Simulation summary

When V_Si near the nitrided SiO2/4H-SiC interface on the polar faces (3.2 Å into the 4H-SiC from interface 1, the Si face, (0001), of 4H-SiC against nitrided SiO2, at a site bonded to 4 C) is calculated with HSE06 (remark: one site in one model; this method missed its lab check), the E(-2/-3) − EV in terms of the 4H-SiC valence band edge is 2.77 eV, the ε(-2/-3) relative to the conduction band minimum of 4H-SiC, measured downward is 0.37 eV, the E(-2/-3) − EV, with EV of amorphous SiO2 is 5.29 eV and the (-2/-3) charge transition level below the CBM of amorphous SiO2 is 2.18 eV.
We ran r2SCAN with HSE06 band edges on P_{Mg} in magnesium aluminate spinel and found that its most positive stable charge is 3 e and its minimum stable charge state is -1 e.
When the band of the bend of CH bonded to two C and Hf (mixed with the C-C stretch of CH bonded to two C and Hf; the 3rd highest in wavenumber of 5 such; 8 modes per cell) at the reacting site after the step O-Hf(C5H5)2Cl* + H2O → O-Hf(C5H5)2(OH)* + HCl (earlier: HfCp2Cl2 binds at O-H and loses Cl as HCl) on α-cristobalite SiO2(101) surface with 4.9 single silanol groups per nm² (lateral cell size 1.6 nm²) is calculated with rev-vdW-DF2 (remark: not checked against measurements; the product may have lower forms), the IR band intensity per simulation cell (electric field along the surface normal) is 53 km/mol.
We ran optB86b-vdW on r2SCAN geometries on Os impurity in RuTi (Pm-3m) (chemical potentials bounded by the elemental phases or spontaneous vacancy formation, competing compounds not considered) (remark: the same calculation in r2SCAN missed its lab check) and found that its activation energy for Ru-vacancy-mediated diffusion at equilibrium under Ru-rich conditions, referenced to the most stable site is 7.54 eV and its Ti-rich equilibrium activation enthalpy of diffusion via V_Ru, with its most stable site as the zero of energy is 6.02 eV.
We ran HISS + one-dimensional multiphonon theory with HSE06 coupling on F_{O} in bixbyite yttrium oxide (spin state with total moment 1 μB for defect charge 0 and 0 μB for defect charge -1, metastable form of the defect at charge -1) (remark: a lower electronic state was found; such values missed their lab check badly, and real capture can be far faster) and found that its σn (direct multiphonon, 300 K, q = 0) is 3.1e-16 cm².
We ran rev-vdW-DF2 on the reaction Rh(hfac)(CO)2* → Rh(CF3C(O)CC(CF3)O)(CO)2* + H* on Rh(111) precovered with 5.7 NH per nm² (1.57 nm² cell, hfac: hexafluoroacetylacetonate) (remark: this method missed its lab check on clean surfaces' barriers; the barrier may be too high, as the path starts above the reactants' lowest state) and found that its activation energy from the adsorbed reactant is 2.02 eV, its energy of the activated complex relative to the reactant in the gas phase is -0.73 eV and its transition-state energy relative to that on the clean surface, both referenced to the gas phase is 1.29 eV.
When the reaction Ir(MeCp)(cod)* → Ir(cyclo[C(CH2)CHCHCHCH])(cod)* + H* on Ir(111) precovered with 5.0 O per nm² (1.61 nm² cell, cod: 1,5-cyclooctadiene) is calculated with harmonic transition-state theory on optB88-vdW//rev-vdW-DF2 (remark: the same calculation in rev-vdW-DF2 missed its lab check on clean surfaces' barriers; any barrier to entering the layer is left out; may be too fast, as any rise to the separated fragments isn't counted), the log10 of the reactive uptake coefficient at 300 °C, excluding site blocking by the layer is 0.0.
We ran HSE06 on the Y_{Hf}-Sr_{Hf} associate in hafnium oxide (HfO2) (Pca2_1) (charge 0, spin 1/2, about C1 symmetry, nucleus: O with 2 Hf at 2.06 Å, 1 Y at 2.25 Å and 1 Sr at 2.86 Å, 2.61 Å from the atom with the most spin) (remark: a lower, rearranged state exists; the electron may be partly the host's own) and found that its l = 1 component of the spin population in the atom's PAW sphere is 0.051 electrons.
When the gas-phase dissociation LaEt3⁺ → LaEt2⁺ + C2H5 is calculated with ωB97M-V//ωB97X-D3(BJ) (remark: not checked against measurements), the reaction energy for dissociation at 0 K is 0.74 eV.
We ran PBEsol on B diffusion along the coincidence interface of Rh(111) with bcc Ta(110) (6:5 surface unit cells, twist angle 19.5°, in-plane strain in Ta of -0.4% and -2.4%) (remark: the same calculation in r2SCAN missed its lab check; an idealized interface) and found that its Em of interstitial B along [-101] is 1.69 eV and its Em of interstitial B along [1-21] is 1.69 eV.
When the reaction CO* → C* + O* on Al/Ru-terminated RuAl(110) is calculated with rev-vdW-DF2 (remark: this method missed its lab check), the activation energy from the adsorbed reactant is 1.72 eV and the energy of the activated complex relative to the reactant in the gas phase is -0.53 eV.
When Al on B's site next to C on B's site in h-BN (P63/mmc) (at the measured lattice, charge 0, spin 1/2, about C1 symmetry, nucleus: B with 3 N at 1.43 to 1.44 Å, 2.47 Å from the atom with the most spin) is calculated with PBEsol on HSE06 geometries, the isotropic ¹¹B hyperfine coupling constant is 1.86 MHz, the axial part b of the boron-11 hyperfine tensor (where A∥ = a + 2b) is 2.14 MHz, the ¹¹B nuclear quadrupole coupling eQV_zz/h is 3.21 MHz and the spin-up minus spin-down electron count in the atom's Voronoi cell is 0.035 electrons.